DFT results

- gas-phase dissociative ionization e⁻ + SbCl2(SMe) → SbCl2 + SMe⁺ (rearranged) + 2 e⁻: r2SCAN-D4//ωB97X-D3(BJ) (remark: not checked against measurements) reaction threshold energy from thermochemistry at 0 K 10.44 eV
- gas-phase dissociative electron attachment e⁻ + Pt(OH)(dmap) → Pt(dmap) + OH⁻, dmap: 1-dimethylamino-2-propoxo: ωB97M-V//ωB97X-D3(BJ) (remark: not checked against measurements) reaction threshold energy from thermochemistry at 0 K 2.24 eV
- the gas-phase ion-pair formation e⁻ + GaCl2(hfac) → GaCl2⁺ + hfac⁻ + e⁻, hfac: hexafluoroacetylacetonato: ωB97M-V//ωB97X-D3(BJ) (remark: not checked against measurements) reaction threshold energy from thermochemistry at 0 K 8.49 eV
- free-molecule process WF6(thf) + e⁻ → WF5(thf)⁺ + F⁻ + e⁻, thf: tetrahydrofuran: r2SCAN-D4//ωB97X-D3(BJ) (remark: not checked against measurements) reaction threshold energy from thermochemistry at 0 K 8.14 eV